Simulation summary

## amorphous SiO2 with 4.1 OH per nm², reaction O-H* + HfCl4 → O-HfCl3* + HCl at a full inhibitor layer of (3-aminopropyl)triethoxysilane (bound by APTES + H* → SiC7H18NO2* + C2H6O; 1.4 per nm²), 1.45 nm² cell, gas at 10 Pa
transition-state theory on rev-vdW-DF2//r²SCAN+rVV10 results
remark: not checked against measurements; from a constrained structure, not a true saddle; one patch of a glass that a learned potential made; the products lie above the transition state; the slab has a lower form; with estimated vibrations
base-10 logarithm of the per-site net rate in s⁻¹ at 150 °C, assuming no competing reactions: 4.1
base-10 logarithm of the per-site net rate in s⁻¹ at 250 °C, assuming no competing reactions: 3.8
base-10 logarithm of the per-site net rate in s⁻¹ at 350 °C, assuming no competing reactions: 3.2

## pristine Ru(0001), reaction phenol → C6H5O* + H* (by C-H scission), 1.01 nm² cell, gas at 10 Pa
transition-state theory on optB88-vdW//r²SCAN+rVV10 results
remark: r2SCAN+rVV10 missed its lab check on sticking probabilities; assumes that the H is carried off; with estimated vibrations
base-10 logarithm of the per-site net rate in s⁻¹ at 150 °C, assuming no competing reactions: 4.0
base-10 logarithm of the per-site net rate in s⁻¹ at 250 °C, assuming no competing reactions: 4.4
base-10 logarithm of the per-site net rate in s⁻¹ at 350 °C, assuming no competing reactions: 4.3
base-10 logarithm of the per-site net rate in s⁻¹ at 450 °C, assuming no competing reactions: 4.3